Within RPBE//rev-vdW-DF2, SiBr3I* → SiBr2I* + Br* on the Mo/Si-terminated (110) surface of tetragonal MoSi2 (remark: the barrier may be too low, as DFT didn't follow the whole path) is found to have an intrinsic activation energy of the surface step, from the adsorbed reactant of 0.29 eV and an apparent activation barrier, referenced to the gas-phase reactant of -0.85 eV. cyclo[C(CH2O)CHCHCHCH]_ads → cyclo[C(CHO)CHCHCHCH]_ads + H_ads at the iridium (100) surface was studied in optB88-vdW//rev-vdW-DF2 (remark: the same calculation in rev-vdW-DF2 missed its lab check), where its intrinsic activation energy of the surface step, from the adsorbed reactant equals 0.74 eV. scission of surface-bound CCHCHCC into surface-bound CCHCHC and a carbon adatom on Rh(100) was studied in RPBE//rev-vdW-DF2, where its intrinsic activation energy of the surface step, from the adsorbed reactant equals 0.99 eV. Within rev-vdW-DF2, the reaction Ni(Me-amd)2* → Ni(CH3NC(CH3)NCH2)(Me-amd)* + H* on Ni/Si-terminated NiSi(111) precovered with 2.6 H per nm² (1.54 nm² cell, Me-amd: N,N'-dimethylacetamidinate) (remark: this method missed its lab check on clean surfaces' barriers) is found to have an intrinsic activation energy of the surface step, from the adsorbed reactant of 1.03 eV, an apparent activation barrier, referenced to the gas-phase reactant of -3.48 eV and a TS energy shift, covered minus clean surface, gas-referenced of -0.01 eV. Within optB88-vdW//rev-vdW-DF2, the reaction HfCp(NH)Cl* → HfCp(NH)* + Cl* on Hf/N-terminated HfN(100) (remark: the same calculation in rev-vdW-DF2 missed its lab check) is found to have an intrinsic activation energy of the surface step, from the adsorbed reactant of 0.71 eV. Within r²SCAN+rVV10//rev-vdW-DF2, the reaction Al(CH3)2Cl* → Al(CH3)Cl* + CH3* on Al/Ir-terminated IrAl(110) precovered with 7.8 CH3 per nm² (1.02 nm² surface supercell) (remark: the same calculation in rev-vdW-DF2 missed its lab check on clean surfaces' barriers; the barrier may be too high, as the path starts above the reactants' lowest state; a structure isn't fully relaxed) is found to have an intrinsic activation energy of the surface step, from the adsorbed reactant of 2.14 eV and an apparent activation barrier, referenced to the gas-phase reactant of 1.38 eV. Ta(CH3OH)(CH3O)3(NH2)* dissociation into Ta(CH3O)3(NH2)* + CH3OH* on the nitrogen-terminated (10-11) surface of ε-TaN was studied in rev-vdW-DF2 (remark: this method missed its lab check), where its intrinsic activation energy of the surface step, from the adsorbed reactant equals 0.44 eV. Within r²SCAN+rVV10//rev-vdW-DF2, the reaction Co(iPr-amd)2* → Co(CH3CH(CH3)NC(CH2)NCH(CH3)CH3)(iPr-amd)* + H* on Si-terminated CoSi2(111) precovered with 6.1 Co per nm² (1.49 nm² cell, iPr-amd: N,N'-diisopropylacetamidinate) (remark: the same calculation in rev-vdW-DF2 missed its lab check on clean surfaces' barriers; the program warned about an electronic state; may include the slab's own magnetism; may be bound too weakly, as this method favours another spin) is found to have an intrinsic activation energy of the surface step, from the adsorbed reactant of 0.82 eV.